- Hg$_{0.375}$Mg$_{0.625}$S$_{0.8125}$Te$_{0.1875}$/Zn$_{0.25}$Cd$_{0.25}$Mg$_{0.5}$Se heterojunction, strained to InP (001): HSE06+SOC conduction band offset (Zn$_{0.25}$Cd$_{0.25}$Mg$_{0.5}$Se relative to Hg$_{0.375}$Mg$_{0.625}$S$_{0.8125}$Te$_{0.1875}$) 0.519 eV, valence band offset (Hg$_{0.375}$Mg$_{0.625}$S$_{0.8125}$Te$_{0.1875}$ relative to Zn$_{0.25}$Cd$_{0.25}$Mg$_{0.5}$Se) 0.211 eV, theoretical bandgap of Hg$_{0.375}$Mg$_{0.625}$S$_{0.8125}$Te$_{0.1875}$ 1.829 eV, theoretical bandgap of Zn$_{0.25}$Cd$_{0.25}$Mg$_{0.5}$Se 2.560 eV